Computed values

| Formula | Symmetry | Functional | Remark | off-stoichiometry residual resistivity coefficient per at.% Y excess, for Y-rich material with V_Al vacancies at low defect concentration [μΩ cm] |
|---|---|---|---|---|
| Al3Y | P63/mmc | PBEsol + defect scattering theory | not checked against measurements; this defect holds the excess only below a site fraction of about 4e-10 at 400 °C | 152 |